crystal; symmetry; method; remark; result; measured
Fe6InSi; R-3m; GGA-PBEsol; -; "mass density 8.414 g/cm³; average nearest-neighbor distance ⟨dNN⟩ 2.370 angstrom; a 4.040 angstrom; c-axis lattice parameter 20.02 angstrom; average In-site bond length (14 nearest neighbors) 2.701 angstrom"; -
La2FeAlO6; P4/mmm; r²SCAN; -; "mass density 6.614 g/cm³; average nearest-neighbor distance ⟨dNN⟩ 2.058 angstrom; a 5.446 angstrom; c-axis lattice parameter 3.865 angstrom; average Fe-site bond length (6 nearest neighbors) 1.966 angstrom"; -
Zn3SeTe2; I-4m2; GGA-PBEsol; -; "mass density 5.636 g/cm³; average nearest-neighbor distance ⟨dNN⟩ 2.548 angstrom; a 4.202 angstrom; c-axis lattice parameter 17.70 angstrom; average Zn-site bond length (4 nearest neighbors) 2.568 angstrom"; -
Zr6MnNi; I4/mmm; r²SCAN; -; "mass density 7.001 g/cm³; average nearest-neighbor distance ⟨dNN⟩ 2.859 angstrom; a 4.561 angstrom; c-axis lattice parameter 15.07 angstrom; average Mn-site bond length (8 nearest neighbors) 2.770 angstrom"; -
CdMn2GeO6; R3; r²SCAN; -; "mass density 6.022 g/cm³; average nearest-neighbor distance ⟨dNN⟩ 1.934 angstrom; a 5.068 angstrom; c-axis lattice parameter 14.54 angstrom; average Cd-site bond length (6 nearest neighbors) 2.319 angstrom"; -
Y4BiTe3; Cmmm; r²SCAN; -; "mass density 6.582 g/cm³; average nearest-neighbor distance ⟨dNN⟩ 3.101 angstrom"; -
Ba4Te3S; Pm-3m; r²SCAN; -; "mass density 4.814 g/cm³; average nearest-neighbor distance ⟨dNN⟩ 3.464 angstrom; a 6.928 angstrom; average Ba-site bond length (6 nearest neighbors) 3.464 angstrom"; -
Au8Zn2Tl; C2/m; GGA-PBEsol; -; "mass density 16.44 g/cm³; average nearest-neighbor distance ⟨dNN⟩ 2.671 angstrom; a 18.31 angstrom; unit-cell edge length b 3.117 angstrom; c-axis lattice parameter 7.305 angstrom; angle β between the conventional lattice vectors a and c 112.3 degrees"; -
BaAuLiGe2; I-4m2; r²SCAN; -; "mass density 7.238 g/cm³; average nearest-neighbor distance ⟨dNN⟩ 2.774 angstrom; a 4.571 angstrom; c-axis lattice parameter 10.69 angstrom; average Li-site bond length (4 nearest neighbors) 2.688 angstrom"; -
SrAg2AlSe4; I222; GGA-PBEsol; -; "mass density 5.632 g/cm³; average nearest-neighbor distance ⟨dNN⟩ 2.540 angstrom; a 6.976 angstrom; unit-cell edge length b 7.028 angstrom; c-axis lattice parameter 7.774 angstrom; average Sr-site bond length (8 nearest neighbors) 3.243 angstrom"; -
MnRhIr6; Fmmm; GGA-PBEsol; -; "mass density 19.86 g/cm³; average nearest-neighbor distance ⟨dNN⟩ 2.657 angstrom; a 5.380 angstrom; unit-cell edge length b 7.594 angstrom; c-axis lattice parameter 10.73 angstrom; average Ir-site bond length (12 nearest neighbors) 2.688 angstrom"; -
BiBr2I; C2/m; HSE06+D3; -; "mass density 5.112 g/cm³; average nearest-neighbor distance ⟨dNN⟩ 2.918 angstrom; a 7.241 angstrom; unit-cell edge length b 13.06 angstrom; c-axis lattice parameter 7.121 angstrom; angle β between the conventional lattice vectors a and c 107.0 degrees"; -
Zr8Pt; I4/mmm; r²SCAN; -; "mass density 7.845 g/cm³; average nearest-neighbor distance ⟨dNN⟩ 2.990 angstrom; a 10.78 angstrom; c-axis lattice parameter 3.367 angstrom; mean distance between the Zr site and its first-shell neighbors 3.196 angstrom"; -
Sc5Ta4S; I4/mmm; r²SCAN; -; "mass density 7.761 g/cm³; average nearest-neighbor distance ⟨dNN⟩ 2.720 angstrom; a 3.533 angstrom; c-axis lattice parameter 33.63 angstrom; average Ta-site bond length (6 nearest neighbors) 2.861 angstrom"; -
Co3Si; Pmmn; r²SCAN; -; "mass density 8.069 g/cm³; average nearest-neighbor distance ⟨dNN⟩ 2.417 angstrom; a 4.006 angstrom; unit-cell edge length b 4.876 angstrom; c-axis lattice parameter 4.318 angstrom; minimum pair distance r_min around Co sites 2.416 angstrom"; -
VTaMoIr; F-43m; r²SCAN; -; "mass density 14.26 g/cm³; average nearest-neighbor distance ⟨dNN⟩ 2.699 angstrom; a 6.234 angstrom; average V-site bond length (8 nearest neighbors) 2.699 angstrom"; -
Au2SnBi; Pmma; r²SCAN; -; "mass density 12.22 g/cm³; average nearest-neighbor distance ⟨dNN⟩ 2.872 angstrom"; -
LaSeH; P-6m2; HSE06; -; "mass density 6.153 g/cm³; average nearest-neighbor distance ⟨dNN⟩ 2.610 angstrom; a 4.077 angstrom; c-axis lattice parameter 4.103 angstrom; average La-site bond length (3 nearest neighbors) 2.354 angstrom"; -
W5Cu; P4/mmm; r²SCAN; -; "mass density 17.87 g/cm³; average nearest-neighbor distance ⟨dNN⟩ 2.690 angstrom; a 3.205 angstrom; c-axis lattice parameter 8.892 angstrom; average W-site bond length (14 nearest neighbors) 2.897 angstrom"; -
MgFe2O4; Fd-3m; GGA-PBEsol; not the ground state; "mass density 4.499 g/cm³; average nearest-neighbor distance ⟨dNN⟩ 1.982 angstrom; a 8.389 angstrom; average Fe-site bond length (6 nearest neighbors) 2.013 angstrom"; density = 4.51 g/cm³ (magnesioferrite, X-ray density, X-ray cell), a = 8.389 Å (spinel, inverse spinel)
SnPd2SbBi2; Cm; GGA-PBEsol; -; "mass density 9.946 g/cm³; average nearest-neighbor distance ⟨dNN⟩ 2.803 angstrom; a 8.100 angstrom; unit-cell edge length b 4.633 angstrom; c-axis lattice parameter 8.186 angstrom; angle β between the conventional lattice vectors a and c 108.7 degrees"; -
Cs3SF; Pm-3m; HSE06; -; "mass density 4.081 g/cm³; average nearest-neighbor distance ⟨dNN⟩ 3.074 angstrom; a 5.678 angstrom; average Cs-site bond length (2 nearest neighbors) 2.839 angstrom"; -
MnPtS4; C2/m; r²SCAN+rVV10; -; "mass density 5.570 g/cm³; average nearest-neighbor distance ⟨dNN⟩ 2.359 angstrom; a 12.42 angstrom; unit-cell edge length b 3.462 angstrom; c-axis lattice parameter 5.958 angstrom; angle β between the conventional lattice vectors a and c 118.3 degrees"; -
MgAg2GeSe4; Aem2; r²SCAN; -; "mass density 4.988 g/cm³; average nearest-neighbor distance ⟨dNN⟩ 2.467 angstrom; a 8.361 angstrom; unit-cell edge length b 8.429 angstrom; c-axis lattice parameter 11.88 angstrom"; -
NbCu3; Fm-3m; r²SCAN; -; "mass density 8.962 g/cm³; average nearest-neighbor distance ⟨dNN⟩ 2.574 angstrom; a 5.945 angstrom; average Cu-site bond length (12 nearest neighbors) 2.707 angstrom"; -
Ti7Ru; I4/mmm; r²SCAN; -; "mass density 5.516 g/cm³; average nearest-neighbor distance ⟨dNN⟩ 2.719 angstrom; a 4.501 angstrom; c-axis lattice parameter 12.96 angstrom; mean distance between the Ti site and its first-shell neighbors 2.862 angstrom"; -
TiAgAl; P63/mmc; GGA-PBEsol; -; "mass density 6.261 g/cm³; average nearest-neighbor distance ⟨dNN⟩ 2.655 angstrom; a 4.439 angstrom; c-axis lattice parameter 5.679 angstrom; average Ag-site bond length (11 nearest neighbors) 2.813 angstrom"; -
Ti5ZnSi2; I4/mmm; r²SCAN; -; "mass density 4.933 g/cm³; average nearest-neighbor distance ⟨dNN⟩ 2.706 angstrom; a 3.894 angstrom; c-axis lattice parameter 16.03 angstrom; average Si-site bond length (12 nearest neighbors) 2.720 angstrom"; -
SrLaAg2Si2; Pmma; r²SCAN; -; "mass density 5.664 g/cm³; average nearest-neighbor distance ⟨dNN⟩ 2.791 angstrom; a 8.720 angstrom; unit-cell edge length b 4.398 angstrom; c-axis lattice parameter 7.621 angstrom; average Ag-site bond length (3 nearest neighbors) 2.540 angstrom"; -
Rh4IrPtAl6; P4/mmm; GGA-PBEsol; -; "mass density 9.929 g/cm³; average nearest-neighbor distance ⟨dNN⟩ 2.580 angstrom; a 2.949 angstrom; c-axis lattice parameter 18.48 angstrom; average Ir-site bond length (8 nearest neighbors) 2.588 angstrom"; -
Ga2BiSbO8; Immm; r²SCAN; -; "mass density 7.334 g/cm³; average nearest-neighbor distance ⟨dNN⟩ 1.996 angstrom; a 6.297 angstrom; unit-cell edge length b 6.472 angstrom; c-axis lattice parameter 6.646 angstrom; average Ga-site bond length (6 nearest neighbors) 1.995 angstrom"; -
Ge7C3; Cm; r²SCAN; -; "mass density 5.662 g/cm³; average nearest-neighbor distance ⟨dNN⟩ 2.012 angstrom; a 11.79 angstrom; unit-cell edge length b 3.529 angstrom; c-axis lattice parameter 8.798 angstrom; angle β between the conventional lattice vectors a and c 119.2 degrees"; -